Na5AuSb2 (P63/mmc) by r2SCAN => density 3.96 g/cm³, energy above competing phases 18 meV/atom, cohesive energy 2.28 eV/atom
monoclinic EuCO2Cl (C2/m, no. 12) by r2SCAN => density 4.95 g/cm³, energy above competing phases 42 meV/atom, cohesive energy 5.57 eV/atom
orthorhombic Ba2Te3Cl (Cmmm, no. 65) by r²SCAN+rVV10 => density 5.20 g/cm³, cohesive energy 3.96 eV/atom
monoclinic UO2(OH)2·H2O (C2/c, no. 15) by r²SCAN+rVV10 => density 4.92 g/cm³, energy above competing phases 20 meV/atom, cohesive energy 4.88 eV/atom; vs lab value: UO3(H2O)2 (schoepite, Pbca): density 4.83 g/cm³ (X-ray density)
NaVO3 (C2/c) by r2SCAN => density 3.47 g/cm³, cohesive energy 5.20 eV/atom; vs lab value: NaVO3 (β, metamunirite, Pnma): density 2.877 g/cm³ (synthetic, specific gravity)
cubic SnPtY (F-43m, no. 216) by PBE => density 9.07 g/cm³, energy above competing phases 64 meV/atom, cohesive energy 5.33 eV/atom, states at Fermi level 1.10 per eV per atom
KTl2MoF6 (Fm-3m) by PBE => density 5.60 g/cm³, energy above competing phases 26 meV/atom, cohesive energy 4.01 eV/atom; vs lab value: density 6 g/cm³ (elpasolite, powder)
orthorhombic CsPbBr3 (Pnma) by r²SCAN+rVV10 => density 4.92 g/cm³, energy above competing phases 14 meV/atom, cohesive energy 3.14 eV/atom; vs lab value: density 4.87 g/cm³ (orthorhombic, 300 K)
Na2Mn3F12 (P2) by r²SCAN+U => density 3.30 g/cm³, energy above competing phases 51 meV/atom
monoclinic Sn5Ca3 (P21/m, no. 11) by r2SCAN => density 4.88 g/cm³, energy above competing phases 65 meV/atom, cohesive energy 3.35 eV/atom, states at Fermi level 0.22 per eV per atom
KBiF6 (R-3), no spin by r2SCAN => density 3.96 g/cm³, cohesive energy 3.42 eV/atom
monoclinic Os4Ta5 (C2/m, no. 12) by PBE => density 18.60 g/cm³, energy above competing phases 83 meV/atom, cohesive energy 8.47 eV/atom, states at Fermi level 0.59 per eV per atom
rhombohedral DyB3O6 (dysprosium metaborate) (R-3, no. 148) by r²SCAN+rVV10 => density 4.34 g/cm³, energy above competing phases 141 meV/atom
tetragonal Cr2TiH6 (I4/mmm, no. 139), ISPIN = 1 by r2SCAN => density 4.81 g/cm³, cohesive energy 2.93 eV/atom, states at Fermi level 0.669 per eV per atom
rhombohedral Th2TeI2 (R-3m, no. 166) by PBE => density 7.61 g/cm³, energy above competing phases 43 meV/atom, cohesive energy 4.56 eV/atom, states at Fermi level 0.73 per eV per atom
tetragonal AlCuMn2Ba2P4 (P-4m2, no. 115) by r2SCAN => density 4.78 g/cm³, energy above competing phases -2 meV/atom, cohesive energy 4.12 eV/atom
tetragonal SnFeYH (P4/nmm, no. 129) by r2SCAN => density 6.62 g/cm³, energy above competing phases 99 meV/atom, cohesive energy 4.04 eV/atom, states at Fermi level 0.37 per eV per atom
W3TeSe2S3 (P21) by r²SCAN+rVV10 => density 8.41 g/cm³, energy above competing phases 15 meV/atom, cohesive energy 5.37 eV/atom
double perovskite TaPrBa2O6 (C2/m, no. 12) by HSE06 => density 7.20 g/cm³, energy above competing phases -18 meV/atom
monoclinic Cs2SiTe3 (C2/m, no. 12) by r²SCAN+rVV10 => density 4.30 g/cm³, energy above competing phases -5 meV/atom, cohesive energy 3.16 eV/atom
Ba3Nb5O10 (I4mm) by r2SCAN => density 6.66 g/cm³, energy above competing phases 36 meV/atom, cohesive energy 6.52 eV/atom, states at Fermi level 0.14 per eV per atom
tetragonal InCo2U2 (P4/mbm, no. 127) by r2SCAN => density 12.56 g/cm³, energy above competing phases 97 meV/atom, cohesive energy 4.63 eV/atom, states at Fermi level 1.20 per eV per atom
Li2NiMnO4 (P2/m) by r²SCAN+U => density 4.62 g/cm³, energy above competing phases 37 meV/atom
trigonal Ta3C2N (P-3m1, no. 164) by r2SCAN => density 14.66 g/cm³, energy above competing phases 112 meV/atom, cohesive energy 8.11 eV/atom, states at Fermi level 0.34 per eV per atom
tetragonal GaSc (P4/mmm, no. 123) by BEEF-vdW => density 5.01 g/cm³, states at Fermi level 0.45 per eV per atom
hexagonal HgCsSb (P-6m2, no. 187) by r²SCAN+rVV10 => density 6.40 g/cm³, energy above competing phases -54 meV/atom, cohesive energy 1.92 eV/atom, states at Fermi level 0.03 per eV per atom
orthorhombic NiSc5Si2 (Cmcm, no. 63) by PBE => density 3.63 g/cm³, energy above competing phases 38 meV/atom, cohesive energy 4.92 eV/atom, states at Fermi level 0.64 per eV per atom
monoclinic BeOs2V4Si (Pm, no. 6) by r2SCAN => density 10.31 g/cm³, cohesive energy 5.88 eV/atom, states at Fermi level 0.52 per eV per atom
Ni5Os3Ta4Te8 (P1) by r²SCAN+rVV10 => density 10.61 g/cm³, energy above competing phases 64 meV/atom, cohesive energy 5.49 eV/atom, states at Fermi level 0.45 per eV per atom
Ca2MgCu3As3 (P63/mmc) by r²SCAN+rVV10 => density 5.22 g/cm³, energy above competing phases 29 meV/atom, cohesive energy 3.86 eV/atom
tetragonal Sn13Ni4Ca7 (P4/m, no. 83) by r2SCAN => density 5.93 g/cm³, energy above competing phases -1 meV/atom, cohesive energy 3.67 eV/atom, states at Fermi level 0.43 per eV per atom
orthorhombic Mn2CuTlTe4 (Cmcm, no. 63) by r²SCAN+rVV10 => density 7.05 g/cm³, energy above competing phases 78 meV/atom, cohesive energy 3.24 eV/atom, states at Fermi level 0.43 per eV per atom